Computed values

m-ZrO2, Pt on the Zr site (PtZr), M_tot = 1 μ_B at q = -1, M_tot = 0 μ_B at q = -2, metastable state at q = -2 | DD-r²SCAN (remark: one charge is never the lowest (negative U); the host also self-traps holes; such values missed their lab check) | vertical emission energy if radiative (hole capture at charge -2): 2.97 eV | vertical photoionization energy (hole release from charge -1): 5.42 eV
monoclinic HfO2, Ta–H defect pair (Ta_Hf–H_i), M_tot = 1 μ_B at q = +1, M_tot = 0 μ_B at q = 0, metastable state at q = +1 | HISS (remark: one charge is never the lowest (negative U); a lower electronic state was found; the host also self-traps holes; such values missed their lab check) | vertical emission energy if radiative (hole capture at charge 0): 1.12 eV
HfZrO4 [Pc], Al on Zr's site next to interstitial H, net spin 1 μB at charge -1 and 0 μB at charge -2, in a metastable form at charge -1 | DD-r²SCAN (remark: one charge is never the lowest (negative U); such values missed their lab check) | vertical emission energy if radiative (electron capture at charge -1): 0.97 eV | vertical photoionization energy (electron release from charge -2): 5.39 eV
monoclinic Ga2O3, N–vacancy defect pair (NO–VO), first O site 4-coordinate by Ga, mean 2.01 Å, second O site 3-coordinate by Ga, mean 1.87 Å, spin-only moments 1 μB (charge +2) and 0 μB (charge +1), charge +1 in a higher-lying local minimum | HISS (remark: such values missed their lab check) | vertical emission energy if radiative (electron capture at charge +2): 1.19 eV | vertical photoionization energy (electron release from charge +1): 3.59 eV
4H-SiC [P6_3mc, #186], As–B defect pair (AsSi–BC), on the quasi-cubic site of C and the quasi-cubic site of Si, net spin 1 μB at charge +1 and 0 μB at charge 0 | DD-r²SCAN (remark: such values missed their lab check) | vertical emission energy if radiative (electron capture at charge +1): 2.89 eV | vertical photoionization energy (hole release from charge +1): 0.61 eV
α-quartz SiO2 [P3_221, #154], F–Hf defect pair (FO–HfSi), M_tot = 1 μ_B at q = 0, M_tot = 0 μ_B at q = -1, metastable state at q = 0 | HISS (remark: one charge is never the lowest (negative U); it has rearranged away from the named sites; such values missed their lab check) | vertical emission energy if radiative (electron capture at charge 0): 0.51 eV | vertical photoionization energy (electron release from charge -1): 5.91 eV | vertical emission energy if radiative (hole capture at charge -1): 3.06 eV | vertical photoionization energy (hole release from charge 0): 8.47 eV
AlN, Sc–H defect pair (Sc_Al–H_i), M_tot = 0 μ_B at q = +1, M_tot = 1 μ_B at q = 0, metastable state at q = 0 | HISS (remark: one charge is never the lowest (negative U); such values missed their lab check) | vertical emission energy if radiative (electron capture at charge +1): 0.36 eV | vertical photoionization energy (electron release from charge 0): 2.48 eV | vertical emission energy if radiative (hole capture at charge 0): 4.13 eV | vertical photoionization energy (hole release from charge +1): 6.26 eV
α-Al2O3 [R-3c], C on Al's site, net spin 1 μB at charge +2 and 0 μB at charge +1 | DD-r²SCAN (remark: such values missed their lab check) | vertical emission energy if radiative (electron capture at charge +2): 6.77 eV | vertical photoionization energy (electron release from charge +1): 10.02 eV | vertical emission energy if radiative (hole capture at charge +1): 0.13 eV | vertical photoionization energy (hole release from charge +2): 3.38 eV